the reaction HCOOH* → CHOH* + O* on Ru(0001) precovered with 1.9 (Cp) per nm², 1.59 nm² cell
functional: RPBE//rev-vdW-DF2
remark: not checked against measurements; an adsorbed state may be short-lived
surface reaction energy ΔE, each adsorbate in its own cell: -0.13 eV